{"formula": "Hf4Nb2Al3C3", "sg": "C2/c", "case": "point defect Zn_Al (site 2 of 2), sublattice concentration 1/6", "xc": "DFT-LDA", "remark": "doubtful: it includes the strain energy of another functional's geometry", "substitution energy [eV]": 0.62}
{"formula": "LaY3Te4O4", "sg": "C2", "xc": "SCAN+rVV10", "remark": "doubtful: it includes the strain energy of another functional's geometry", "energy of mixing from LaTeO and YTeO in the Cmce structure [meV/atom]": 6.262}
{"formula": "InGa5Al2N8", "sg": "P-4m2", "case": "point defect Si_N (next to 1 Al and 3 Ga), sublattice concentration 1/16", "xc": "TM", "remark": "doubtful: it includes the strain energy of another functional's geometry", "substitution energy [eV]": 5.13}
{"formula": "Ge2STe", "sg": "P21/m", "xc": "r²SCAN", "volume [Å³ per atom]": 25.2}
{"formula": "Pt2Zn4AlSi", "sg": "P-6m2", "xc": "PET-OMAD-S (machine-learned potential)", "bulk modulus [GPa]": 133}
{"formula": "SnGe", "sg": "Cm", "case": "neutral point defect V_Ge (next to 1 Ge and 3 Sn), 36-atom simulation cell, Sn-rich chemical potentials", "xc": "MACE-MPA-0 (machine-learned potential)", "formation energy [eV]": 0.91}
{"formula": "PtCo3Al4", "sg": "P4/mmm", "xc": "r²SCAN", "lattice constant a [Å]": 2.802, "lattice constant c [Å]": 12.26, "density [g/cm³]": 8.277, "mean distance to the nearest neighbour [Å]": 2.479, "mean distance from Co to its 8 nearest neighbours [Å]": 2.451}
{"formula": "Fe4Ir3Ni", "sg": "C2/m", "case": "Cu substituting for Fe, 1 in 16", "xc": "GGA-PBEsol", "remark": "not the ground state", "density of states within about 0.4 eV of the Fermi level [states/eV per atom]": 1.246, "spin polarisation near the Fermi level [%]": 9.44, "net spin moment of the cell [μB]": 33.85, "largest spin moment on one atom [μB]": 2.304}
{"formula": "KLi2As", "sg": "Pmmn", "xc": "DFT-LDA", "theoretical band gap [eV]": 0.86}
{"formula": "KBa3Ru2O9", "sg": "P-3m1", "case": "point defect S_O (5-fold site), sublattice concentration 1/18", "xc": "r²SCAN", "remark": "not the ground state", "lattice constant a [Å]": 5.862, "lattice constant c [Å]": 8.143, "mean distance from the doped site to its nearest neighbour [Å]": 2.350, "change in volume per atom [%]": 3.931}
{"formula": "cesium tetrachloroaluminate", "sg": "Pnma", "case": "neutral point defect V_Al, supercell size: 24 atoms", "xc": "evGW0@r²SCAN", "remark": "doubtful: the cell, or its vacuum, may be too small for this result", "theoretical widest gap near the Fermi level [eV]": 4.886, "theoretical gap between filled and empty levels [eV]": 4.886}
{"formula": "NbW6Mo5(001) slab", "sg": "Immm", "case": "film thickness 20.1 Å", "xc": "GGA-PBEsol", "surface energy [J/m²]": 3.39}
{"formula": "HfZr3V2N6", "sg": "P-1", "case": "neutral point defect Vac_Zr (site 2 of 2), 24-atom simulation cell, with respect to the elemental phases", "xc": "HSE", "remark": "doubtful: it includes the strain energy of another functional's geometry", "formation energy [eV]": -0.55}
{"formula": "In5PAs4(001) slab", "sg": "I4/mmm", "case": "film thickness 14.0 Å", "xc": "HSE", "theoretical band gap [eV]": 0.00}
{"formula": "Ag2TeS2Se(010) slab", "sg": "Cmc21", "case": "film thickness 8.4 Å", "xc": "HISS", "theoretical band gap [eV]": 2.60}
{"formula": "Zr2Ga(10-10) slab", "sg": "P63/mmc", "case": "film thickness 16.7 Å", "xc": "GGA-PBEsol", "surface energy [J/m²]": 2.09}
{"formula": "Ba6AgN", "sg": "R-3", "xc": "GGA-PBEsol", "lattice constant a [Å]": 7.466, "lattice constant c [Å]": 21.55}
{"formula": "zinc oxide(010) slab", "sg": "Pbca", "case": "film thickness 9.6 Å", "xc": "r²SCAN+D4", "surface energy [J/m²]": 1.08}
{"formula": "LiMnF4(110) slab", "sg": "P21/c", "case": "film thickness 8.5 Å", "xc": "GGA-PBEsol", "electron affinity [eV]": 5.32}
{"formula": "PbBiPO5", "sg": "P-1", "case": "point defect As_P, sublattice concentration 1/6", "xc": "DD-r²SCANH", "theoretical widest gap near the Fermi level [eV]": 5.667, "theoretical gap between filled and empty levels [eV]": 5.667}
{"formula": "GaAlBAs3", "sg": "Cm", "case": "neutral point defect V_As (site 2 of 3), supercell size: 36 atoms", "xc": "HSE", "remark": "doubtful", "net spin moment of the cell [μB]": 0.500, "largest spin moment on one atom [μB]": 0.136}
{"formula": "Na2Pd3O4", "sg": "Immm", "case": "neutral point defect V_O, supercell size: 36 atoms", "xc": "evGW@r²SCAN", "theoretical widest gap near the Fermi level [eV]": 1.557, "theoretical gap between filled and empty levels [eV]": 1.557}
{"formula": "BaPdAgZn(11-20) slab", "sg": "R3m", "case": "film thickness 6.7 Å", "xc": "OFR2", "work function [eV]": 3.08}
{"formula": "Sr2Pd2Ag(100) slab", "sg": "P4/mbm", "case": "film thickness 11.1 Å", "xc": "r²SCAN+SOC", "work function [eV]": 2.33}
{"formula": "ZnVO3(010) slab", "sg": "Cmcm", "case": "film thickness 10.2 Å", "xc": "HSEsol", "magnetic moment [μB per atom]": 0.20}
{"formula": "In13ReSe14", "sg": "R3", "xc": "r²SCAN+rVV10", "lattice constant a [Å]": 10.59, "lattice constant c [Å]": 25.17}
{"formula": "MnPbTeO6", "sg": "P312", "xc": "HLE16", "remark": "not the ground state", "magnetic moment [μB per atom]": 0.33}
{"formula": "Y3Cu9Al2", "sg": "C2/m", "xc": "DFT-LDA", "density of states within about 0.4 eV of the Fermi level [states/eV per atom]": 0.520}
{"formula": "MAX-phase Ti2AlN(10-10) slab", "case": "film thickness 7.7 Å", "xc": "DFT-LDA", "remark": "doubtful: it includes the strain energy of another functional's geometry", "surface energy [J/m²]": 2.94}
{"formula": "K2MnCl4Br2", "sg": "I4/mmm", "xc": "vdW-DF2", "largest spin moment on one atom [μB]": 2.822}
{"formula": "rubidium nickel tribromide(11-20) slab", "sg": "P63/mmc", "case": "film thickness 10.9 Å", "xc": "r²SCAN", "remark": "not the ground state", "electron affinity [eV]": 4.63}
{"formula": "B1 silver fluoride(001) slab", "case": "film thickness 7.3 Å", "xc": "DFT-LDA", "density of states within about 0.2 eV of the Fermi level [states/eV per atom]": 0.297}